formula	symmetry	theory	remark	incompressibility [GPa]
orthorhombic InS	Pnnm	DFT-PBEsol	-	33
PtZn2Ge	P63/mmc	PET-OMat-S (machine-learned potential)	-	108
Cu$_{2}$MnSiS$_{3}$Te	Cm	PET-OMat-S (machine-learned potential)	not the ground state	67
ordered Ba$_{3}$Sn$_{0.5}$Ge$_{0.5}$O	Fm$\bar{3}$m	vdW-DF3-opt1	-	43